Simulation summary

## monoclinic Cd$_{3}$S$_{2}$Se [Cm], under biaxial strain of -0.75% in the (100) plane
LDA results
hole effective mass (harmonic mean over directions): 0.218 m_0
E$_{strained}$ − E$_{unstrained}$: 0.634 meV per atom
half-trace of the in-plane stress tensor (compression negative): -0.532 GPa

## tetragonal Pb$_{2}$ZrTiO$_{6}$ [P4/mmm], at 6 gigapascals
r2SCAN results
hole effective mass (harmonic mean over directions): 0.452 m_0

## rhombohedral InScGaAlO$_{6}$ [R3], uniaxially strained by +1.5% along [0001]
PBEsol results
remark: doubtful
hole effective mass (harmonic mean over directions): 2.801 m_0

## rhombohedral B$_{6}$N$_{5}$Sb [R32]
LDA results
hole effective mass (harmonic mean over directions): 0.311 m_0